Calculated properties

K₃MnBrF₆ (P4/mbm) / r²SCAN+U / net magnetization: 0.27 μB/atom
Eu₃TcO₆ (R-3) / DFT (r2SCAN) / net magnetization: 2.20 μB/atom
Ag₃OsBr₉ (Cc) / r²SCAN+rVV10 / net magnetization: 0.00 μB/atom
Cr2Pd3Pt3 (Pmmm) / DFT (r2SCAN) / net magnetization: 0.00 μB/atom